RPBE ΔSCF on r2SCAN+rVV10 geometries run on bare W(110), surface W atom (bonded to 10 W, and to C of the adsorbate; level with the adsorbate-free surface's top heavy atom) beside the adsorbed product of the step AlMe2(OiPr) → AlMe(OiPr)* + Me*, coverage 0.88 per nm² (remark: its lab check passed, but had no case like this; the product may have lower forms) finished: BE(W 4f7/2) relative to the Fermi edge with single-line experimental calibration = 31.17 eV, W 4f7/2 CLS relative to the substrate component = -0.22 eV